Computed values

VHfSSe3 (P3m1), FM by r²SCAN (remark: doubtful: it includes the strain energy of another functional's geometry) => formation energy -1.21 eV per atom
ReSSe (R3m) by PBE+D3(BJ) => formation energy -0.25 eV per atom
TiPtSi (F-43m) by GGA-PBEsol => formation energy -0.97 eV per atom
AlB3N2P2 (P-6m2) by rev-vdW-DF2 => formation energy -0.13 eV per atom
PbCd2S3 (Cc), ordered Cc structure by GGA-PBEsol => formation energy -0.51 eV per atom
Ge2Ga2Te5 (P-3m1) by LDA => formation energy -0.13 eV per atom
AgAsO3 (R3m) by GGA-PBEsol (remark: doubtful) => formation energy -0.45 eV per atom
In2MnSnTe4 (I-42m) by GGA-PBE (remark: doubtful: it includes the strain energy of another functional's geometry) => formation energy -0.13 eV per atom
tantalum trialuminide (I4/mmm) by optB86b-vdW => formation energy -0.23 eV per atom
Ca3F2Br4 (I4/mmm) by PET-MAD-S 1.6 (machine-learned potential) => formation energy -2.83 eV per atom
CoRu2 (P-3m1) by r²SCAN (remark: doubtful: it includes the strain energy of another functional's geometry) => formation energy 0.22 eV per atom
trilithium phosphate (I4/mmm) by r²SCAN (remark: doubtful: it includes the strain energy of another functional's geometry) => formation energy -2.13 eV per atom [measured: Li3PO4 (phase not stated): formation enthalpy -2095.8 kJ/mol (298.15 K)]
Sn6S3SeTe2 (C2/m) by LDA => formation energy -0.41 eV per atom
Cs2LiLuCl6 (R-3m) by r2SCAN+rVV10 (remark: doubtful: it includes the strain energy of another functional's geometry) => formation energy -2.50 eV per atom
GaAlNP (P3m1) by PET-OMat-S (machine-learned potential) => formation energy -0.51 eV per atom
GaInAsN (Pmm2) by PET-OMat-S (machine-learned potential) => formation energy -0.01 eV per atom